DFT results

| Crystal | Symmetry | System | Method | Average outward displacement of the defect's nearest neighbors [Å] | Largest displacement magnitude among host-lattice atoms [Å] |
|---|---|---|---|---|---|
| Na₃VBr₆ | C2 | Vac(Na)⁰ (site 2 of 3), 30-atom cell | r2SCAN | 0.028 | 0.081 |
| Y₃Zn₂Si₄ | C2/m | Zn(Si)⁰ (next to 1 Si and 2 Zn), 27-atom cell | r2SCAN | 0.001 | 0.058 |
| W3MoSe6Te2 | Imm2 | neutral Se vacancy (next to 3 W), 24-atom cell | r2SCAN+rVV10 | -0.108 | 0.144 |
| RbKMnF₆ | F4̄3m | V(K)⁰, 36-atom cell | r2SCAN | 0.109 | 0.119 |
| BaCuSn | P6̄m2 | Cu(Sn)⁰, 24-atom cell | r2SCAN | -0.070 | 0.070 |
| Rh₂PtIn | P4/mmm | V(Pt)⁰, 32-atom cell | r2SCAN | -0.032 | 0.053 |
| Zr₂V₃W | R3̄m | Zr(V)⁰, 24-atom cell | r2SCAN | 0.105 | 0.113 |
| FeCoAs4 | P2/m | neutral As vacancy (next to 1 As, 2 Co and 1 Fe), 24-atom cell | PBEsol | 0.141 | 0.325 |
| Pt₂NiAgCu₈ | P2/m | V(Cu)⁰ (site 3 of 5), 24-atom cell | r2SCAN | -0.019 | 0.082 |
| monoclinic BaCO3 | P21/m | neutral C vacancy, 40-atom cell | HSE06 | -0.363 | 1.062 |
| HfZrRuRh | F4̄3m | V(Hf)⁰, 32-atom cell | r2SCAN | 0.089 | 0.138 |
| Nb₃W₅ | Im3̄m | V(Nb)⁰, 32-atom cell | r2SCAN | -0.055 | 0.056 |
| VRu2Zn | P4/mmm | neutral V vacancy, 32-atom cell | r2SCAN | -0.025 | 0.071 |
| calcite-type FeBO₃ | - | V(B)⁰, 40-atom cell | PBEsol | 0.250 | 0.296 |
| Sr₂CaLaIr | P4/mmm | V(Sr)⁰, 30-atom cell | r2SCAN | -1.104 | 1.616 |
| Ba₂ZrMoO₆ | I4/mmm | V(O)⁰, 30-atom cell | r2SCAN | 0.046 | 0.114 |